DFT results

| Crystal | Case | Theory | Remark | Conduction band minimum below the vacuum level [eV] |
|---|---|---|---|---|
| ScSbSe$_2$Te | freestanding sheet | RPBE | doubtful | 4.84 |